Simulation summary

[r2SCAN] YCo3B2 (P6/mmm): ε′(633 nm) = -1.1, optical dielectric constant (imaginary part, 633 nm) = 20
[r2SCAN] Pb6(BAs4O16)(AsO4) (P-4): electron DOS mass m_de = 1.6 m_e, effective density of states for electrons at T = 300 K = 4.9e+19 cm^-3, ΔE to next CB = 0.05 eV, effective hole mass = 4.2 m_e, valence-band density-of-states effective mass = 6.7 m_e, effective density of states for holes at T = 300 K = 4.3e+20 cm^-3
[r2SCAN+rVV10] Tl2Mn2SbSe6 (C2/m): Mn magnetic moment = 3.83 μB
[r2SCAN] BaFe2Al3 (Cmcm): electronic DOS at the Fermi energy = 0.57 per eV per atom
[r2SCAN] Ag5Au6Sn (Immm): L* (CIELAB colour) = 88, CIELAB red-green coordinate a* = 1, colour coordinate b* = 12, chroma C* = 12
[r2SCAN] Co5Ni4Pt (P1): NN Co–Ni separation = 2.41 Å, Co–Co nearest-neighbor distance = 2.43 Å, NN Ni–Pt separation = 2.52 Å
[r2SCAN] La2Cu2O5 (C2/m): shear modulus of elasticity = 54.4 GPa, elastic modulus (E) = 143 GPa, Poisson's coefficient ν = 0.31, crystal density = 6.37 g/cm³, modulus of hydrostatic compression = 118 GPa, Ranganathan–Ostoja-Starzewski anisotropy index = 1.1
[r2SCAN] ScNi2Al (P6_3/mmc): ε′(633 nm) = 1.9, optical dielectric constant (imaginary part, 633 nm) = 15